Compound & Space group & Theory & Remark & Formation energy from the elements [eV per atom] \\
\hline
Fe$_2$CoNi & P4/mmm & DFT-PBEsol & doubtful: it includes the strain energy of another functional's geometry & 0.02 \\